{"formula": "reaction SiN(C(CH3)(NCH3))(CH3)* → Me-amd* + Si* on Co/Si-terminated CoSi(100)", "case": "Me-amd: N,N'-dimethylacetamidinate", "xc": "rev-vdW-DF2", "remark": "not checked against measurements", "reaction energy at infinite separation of the adsorbed species [eV]": -0.48}
{"formula": "amorphous SiO2 with 4.1 OH per nm²", "case": "HfCl4 adsorbed on a full inhibitor layer of butylphosphonic acid (bound by BuPO3H2 + OH* → PC4H10O3* + H2O; 3.4 per nm²), 1.45 nm² cell", "xc": "transition-state theory on ωB97M-V//r²SCAN+rVV10", "remark": "not checked against measurements; one patch of a glass that a learned potential made; the slab has a lower form; with estimated vibrations", "Arrhenius activation energy E_a,des for desorption of the intact molecule, T = 250 °C [eV]": 2.18, "log10 of the molecular desorption rate constant in s⁻¹ at 150 °C": -8.8, "log10 of the molecular desorption rate constant in s⁻¹ at 250 °C": -3.8, "log10 of the molecular desorption rate constant in s⁻¹ at 350 °C": -0.5}
{"formula": "hydroxylated (001) surface of monoclinic HfO2 with 7.6 bridging OH groups per nm²", "case": "O atom (in C2H3O2; bonded to C, and to Hf of the surface) of reacted acetic acid (split into C2H3O2 (on Hf) and H (on O)), 0.95 nm⁻² coverage", "xc": "HSE06 ΔSCF on r²SCAN+rVV10 geometries", "remark": "its lab check passed, but had no case like this; other products may be lower", "oxygen 1s ionisation energy referred to the adsorbate-free surface's vacuum level after calibration against a single measured line [eV]": 536.75, "O 1s core-level shift with respect to the substrate line [eV]": 1.44}
{"formula": "O-site vacancy in 1:5 Ga:Zn amorphous oxide (cation atomic ratio)", "case": "sample average", "xc": "HISS + transition-state theory with r²SCAN prefactors", "remark": "a learned potential made the glass; not checked against measurements", "log10 D (cm²/s) at 100 °C, E_F at the CBM, with trapping in charge state 0": -33.1, "log10 D (cm²/s) at 200 °C, E_F at the CBM, with trapping in charge state 0": -26.3, "log10 D (cm²/s) at 300 °C, E_F at the CBM, with trapping in charge state 0": -21.8, "log10 D (cm²/s) at 400 °C, E_F at the CBM, with trapping in charge state 0": -18.6}